Computed values

r²SCAN gives an O atom (bonded to 1 In, 1 Ga and 2 Zn; 3.61 Å from the defect) at interstitial H (charge +1; as a hydroxyl; nearest metals Ga at 2.5 Å, Ga at 2.6 Å, Ga at 2.7 Å, In at 2.8 Å and Zn at 2.8 Å) in InGaZnO4 (amorphous, quench rate = 270 K/ps) (remark: such values missed their lab check; a learned potential made the glass) a ¹⁷O quadrupolar coupling constant C_Q of 2.24 MHz and an EFG asymmetry parameter η of 0.57.
r²SCAN predicts that an O atom (bonded to 1 In, 1 Ga and 1 Zn; 3.06 Å from the defect) at an O vacancy (charge +2; the missing O was bonded to 2 In and 2 Zn; nearest metals Zn at 2.2 Å, Zn at 2.7 Å, In at 2.9 Å, Ga at 3.1 Å and Ga at 3.1 Å) in a-InGaZnO (In:Ga:Zn = 3:1:1) (remark: such values missed their lab check; a learned potential made the glass) has a ¹⁷O quadrupolar coupling constant C_Q of 4.74 MHz and an EFG asymmetry parameter η of 0.52.
r2SCAN with semicore states gives an O atom (bonded to 2 In, 1 Ga and 1 Zn at 1.88 to 2.36 Å) in a-InGaZnO (In:Ga:Zn = 1:1:4) (quenched sample no. 4, free of defects) (remark: such values missed their lab check; a learned potential made the glass) a ¹⁷O quadrupolar coupling constant C_Q of 1.76 MHz.
r²SCAN predicts that an O atom (bonded to 2 In and 1 Ga; 3.84 Å from the defect) at interstitial H (charge -1; as a hydroxyl; nearest metals Zn at 2.7 Å, Ga at 2.7 Å, Zn at 2.7 Å, In at 2.8 Å and In at 3.0 Å) in a-InGaZnO (In:Ga:Zn = 4:2:3) (remark: such values missed their lab check; a learned potential made the glass; metals trap two of the electrons, and in HSE06 such forms are almost never as stable as charge +1; includes a lasting rearrangement of the glass) has a ¹⁷O quadrupolar coupling constant C_Q of 3.53 MHz and an EFG asymmetry parameter η of 0.52.